* TiO<sub>2</sub> in non-crystalline form, reaction Ti-O + HF → Ti-F + H-O of one molecule with one Ti-O bond, in the cleavage product of an individual 1.78 Å Ti–O bond chosen for a low-lying transition state, target Ti bearing 5 O, departing O shared by 2 Ti, bridging angle 131°: r²SCAN+rVV10 (remark: a learned potential made the glass; other bonds change too; the attacked bond doesn't fully break) Bader charge on Ti at the site of attack 2.36 e, Bader charge on the leaving O atom -1.24 e, QTAIM charge of the molecule's F atom -0.70 e, net Bader charge on the transferring H 0.66 e
* isolated neutral Si–Sc diatomic system, lowest-lying state found, measured from the free-atom dissociation limit: scalar-relativistic Hartree-Fock (remark: not checked against measurements) interatomic potential at 1 Å 79.94 eV, interatomic potential at 1.1 Å 51.75 eV, interatomic potential at 1.2 Å 33.77 eV, interatomic potential at 1.3 Å 22.54 eV, interatomic potential at 1.4 Å 15.43 eV, interatomic potential at 1.5 Å 10.81 eV
* isolated neutral Sr–In diatomic system, lowest-energy electronic state found: scalar-relativistic r²SCAN ε<sub>HOMO</sub>(R = 0.3 Å) -4.11 eV, ε<sub>HOMO</sub>(R = 0.35 Å) -3.46 eV, ε<sub>HOMO</sub>(R = 0.4 Å) -3.30 eV, ε<sub>HOMO</sub>(R = 0.45 Å) -3.78 eV, ε<sub>HOMO</sub>(R = 0.5 Å) -3.90 eV, ε<sub>HOMO</sub>(R = 0.6 Å) -3.28 eV
* Mo [Im-3m], free-standing 1.82 nm thick (111) film, 20 atomic layers: PBEsol on rescaled r²SCAN geometries (remark: not checked against measurements) excess energy with respect to bulk at 0 K 0.354 eV per atom, excess energy normalized by the nominal surface area at 0 K 3.35 J/m²
* Co2Si-type Ni<sub>2</sub>Ge, relaxed using the r2SCAN functional, b the shortest axis and c the longest: r²SCAN + spin-orbit coupling ballistic conductance per unit area across the (111) plane 0.626 ×10¹⁵ S/m²
* gas-phase dissociation PhCN → Ph + CN, parent molecule: benzonitrile: CCSD(T)//ωB97X-D3(BJ) (remark: not checked against measurements) bond cleavage energy at 0 K 5.73 eV
* pristine Cu(111), trichloro(cyclopentadienyl)hafnium adsorbed on a full inhibitor layer of aniline (bound by aniline → C6H6N* + ½ H2; 5.4 per nm²), less one molecule per cell,, surface cell area 1.48 nm²: transition-state theory on optB88-vdW//r²SCAN+rVV10 (remark: not checked against measurements; with estimated vibrations) log10 of the molecular desorption rate constant in s⁻¹ at 150 °C 10.4, log10 of the molecular desorption rate constant in s⁻¹ at 250 °C 11.9, log10 of the molecular desorption rate constant in s⁻¹ at 350 °C 12.8
* W4 adsorbed on NH<sub>2</sub>-terminated α-cristobalite SiO<sub>2</sub>(101) with 4.9 groups per nm², most favorable adsorption geometry found, cluster unreacted with the surface: r²SCAN+rVV10 (remark: this method missed its lab check; may include a change of the surface itself; rests on an intact structure that is metastable against reacting with the surface; the surface is metastable, as it has a lower form; the flat form isn't level) E<sub>b</sub>/n relative to isolated adatoms (positive = attractive) 3.26 eV, single-atom removal energy, referenced to an isolated adatom on the surface 5.14 eV, ΔE per atom relative to bulk metal 4.15 eV, binding energy per atom relative to free atoms (positive = bound) 4.20 eV, energy required to break up into separate 2- and 2-atom clusters on the surface 5.41 eV
* monoclinic HfO<sub>2</sub> [P2<sub>1</sub>/c, No. 14], N-on-O substitution complexed with the F interstitial (N<sub>O</sub>–F<sub>i</sub>), -1 charge state, spin-1/2, at the O site with 3 Hf neighbors at an average distance of 2.08 Å, near-C1 symmetry: HSE06 (remark: this charge is never the stable one) total spin population on the F atoms 0.08 electrons, total spin population on the Hf atoms 0.01 electrons, total spin population on the N atoms 0.80 electrons, total spin population on the O atoms 0.11 electrons
* removal of one Cl from adsorbed cyclopentadienyltitanium trichloride by AlCl₂* to give CpTiCl2* and AlCl₃* on Al-terminated Al₃Ti(110): r²SCAN+rVV10//rev-vdW-DF2 (remark: the same calculation in rev-vdW-DF2 missed its lab check; may include the slab's own magnetism; the path may rise further; only an estimate, as no saddle converged) E<sub>a</sub> relative to separately adsorbed reactants 0.09 eV
* Ta adatom defect in free-standing monolayer WSe<sub>2</sub> (2H phase): HSE06 (remark: the same atoms are lower as another defect; such values missed their lab check) (0/+1) donor level above the valence band 0.92 eV, (0/+1) donor level below the conduction band 1.15 eV, (+1/0) charge transition level relative to the vacuum level -4.55 eV, (−1/0) acceptor level above the valence band 1.69 eV, (−1/0) acceptor level below the conduction band 0.38 eV, (0/-1) charge transition level relative to the vacuum level -3.78 eV
* gas-phase dissociative ionization e⁻ + InMe2(OSiH3) → InMe(OSiH3)⁺ + CH3 + 2 e⁻: r²SCAN-D4//ωB97X-D3(BJ) (remark: not checked against measurements) thermochemical threshold at 0 K 9.21 eV